## Lu4SeS4 (I4/m, #87)
r2SCAN, from the optical spectrum results
plasma energy of the free electrons: 4.07 eV

## K2Ba2Pt (P3m1)
r2SCAN+rVV10, from the optical spectrum results
plasma energy of the free electrons: 2.73 eV